With MACE-MPA-0 (machine-learned potential), we obtain for La2Lu4IrTe2 in Amm2, #38 (remark: doubtful: the cell and its end members may not have kept one structure) an alloy formation enthalpy from the P-62m parent compounds La6IrTe2 and Lu6IrTe2 of 97.51 meV/atom.